Computed values

Ni₂ZnGa (space group Fm-3m), (110) face by RPBE => adsorption energy of H by RPBE -0.36 eV, adsorption energy of CH3 by RPBE 1.19 eV, adsorption energy of H less that of CH3 by RPBE -1.55 eV
BaCaLaZnO₄F (space group Fmmm) by PBE0 => theoretical least direct gap 6.25 eV, density 5.89 g/cm³, energy above competing phases 56 meV/atom
Nb₂Ga₂GeSi (space group Amm2) by DFT-r2SCAN => shear modulus 104 GPa, Young's modulus 255 GPa
SiOS₃ (space group I-4) by r2SCAN+rVV10 => bulk modulus 15 GPa